Calculated properties

| Crystal | Symmetry | Method | Result |
|---|---|---|---|
| LaNiCuGaSn | P4/nmm | DFT (r2SCAN) | bulk modulus 97 GPa |
| LiVCl2F4 | I4/mmm | r²SCAN+rVV10 | nearest neighbours (V–F) 1.79 Å; nearest neighbours (Li–F) 1.91 Å; nearest neighbours (V–Cl) 2.23 Å |
| BaInSb | P3m1 | hybrid DFT (HSE06) | calculated least direct gap 0.83 eV; calculated band gap with spin-orbit coupling 0.55 eV; calculated least direct gap with spin-orbit coupling 0.70 eV |
| C₆I₂F₄ | P2₁/c | r²SCAN+rVV10 | energy above hull 348 meV/atom; cohesive energy 4.89 eV/atom; density 3.36 g/cm³; formation energy with spin-orbit coupling -0.498 eV/atom |
| Mn₂PuS₄ | Cmcm | DFT (r2SCAN) | volume 19.4 Å³/atom |
| YHf₃Rh₄ | R3̄m | DFT (r2SCAN) | states at Fermi level with spin-orbit coupling 0.45 per eV per atom; cohesive energy with spin-orbit coupling 6.30 eV/atom |
| Sr3Sb2O | Cmcm | r²SCAN+rVV10 | field gradient Vzz (O) -1.02 ×10²¹ V/m²; field gradient's asymmetry (O) 0.95; quadrupole coupling size (O) 0.630 MHz; highest NQR line (O) 0.168 MHz |
| V2MoCr8 | C2/m | DFT (r2SCAN) | shear modulus 97.2 GPa; Young's modulus 229 GPa; Poisson ratio 0.18; density 7.02 g/cm³; hydrostatic bulk modulus 119 GPa; universal anisotropy index 0.32 |
| CsPdNpTe₃ | P2₁/m | r²SCAN+rVV10 | mean Bader charge (Cs) 0.77 e; mean Bader charge (Pd) -0.21 e; mean Bader charge (Np) 1.63 e; mean Bader charge (Te) -0.73 e |
| Sr₂Pd₄GaAs₃ | P4̄m2 | DFT (r2SCAN) | shear modulus 30.3 GPa; Young's modulus 82.1 GPa; Poisson ratio 0.35; density 7.51 g/cm³; hydrostatic bulk modulus 92.8 GPa; universal anisotropy index 0.45 |
| BiGa₂RuO₈ | Cmmm | DFT (r2SCAN) | mean Bader basin volume (Bi) 12.7 Å³; mean Bader basin volume (Ga) 7.2 Å³; mean Bader basin volume (Ru) 9.8 Å³; mean Bader basin volume (O) 11.9 Å³ |
| C₁₄H₃₄CuN₄O₁₈S₂ | P1̄ | r²SCAN+rVV10 | site moments (Cu) 0.75 μB |
| Tl₂PuSbTe₄ | P2/m | r²SCAN+rVV10 | electron density of states mass 2.7 m_e; effective density of conduction states at 300 K 1.1e+20 per cm³; distance to the next conduction band of its spin 0.07 eV; distance to the conduction bottom of the other spin 0.12 eV; hole mass 0.34 m_e; hole density of states mass 0.21 m_e |
| CaNbO₄ | P1̄ | DFT (r2SCAN) | mean Bader basin volume (Ca) 12.4 Å³; mean Bader basin volume (Nb) 9.4 Å³; mean Bader basin volume (O) 15.5 Å³ |
| ZnZrNb₂O₈ | P2 | DFT (r2SCAN) | mean Bader charge (Zn) 1.43 e; mean Bader charge (Zr) 2.73 e; mean Bader charge (Nb) 2.87 e; mean Bader charge (O) -1.24 e |
| Y₄AsPS₂ | P2/m | DFT (r2SCAN) | colour CIELAB (L*) 45; colour CIELAB (a*) -10; colour CIELAB (b*) -18; colour CIELAB (C*) 21 |
| Ca4MgZnIn2 | R-3m | DFT (r2SCAN) | shear modulus 22.8 GPa; Young's modulus 56.3 GPa; Poisson ratio 0.24; density 3.59 g/cm³; hydrostatic bulk modulus 35.5 GPa; universal anisotropy index 2.3 |
| HfTiNbSn | P4mm | DFT (r2SCAN) | states at Fermi level with spin-orbit coupling 0.64 per eV per atom |
| Ba₂Ag₄In₃Sn | P4̄m2 | DFT (r2SCAN) | mean Bader basin volume (Ba) 28.5 Å³; mean Bader basin volume (Ag) 26.0 Å³; mean Bader basin volume (In) 26.5 Å³; mean Bader basin volume (Sn) 29.4 Å³ |
| Cs₂VSe₃ | Cmcm | r²SCAN+rVV10 | electron density of states mass 1.7 m_e; effective density of conduction states at 300 K 5.5e+19 per cm³; distance to the next conduction band of its spin 0.05 eV; distance to the conduction bottom of the other spin 0.58 eV; hole mass 14 m_e; hole density of states mass 14 m_e |
| Cs₂ThBr₄Cl₂ | C2/m | hybrid DFT (HSE06) | calculated band gap 5.27 eV |
| Nd₅Bi₃ | P6₃/mcm | r²SCAN+rVV10 | absorption of a small sphere in water (400 to 700 nm) 13 μm²/μm³; absorption of a small sphere in water (700 to 1350 nm) 6.4 μm²/μm³ |
| Ni8As2P | Immm | DFT (r2SCAN) | reflectance (450 nm) 46 %; reflectance (550 nm) 54 %; reflectance (633 nm) 58 %; reflectance (650 nm) 59 % |
| La₂Mg₄PdPt | Amm2 | DFT (r2SCAN) | resistivity times mean free path along worst axis 44.4 ×10⁻¹⁶ Ω m² |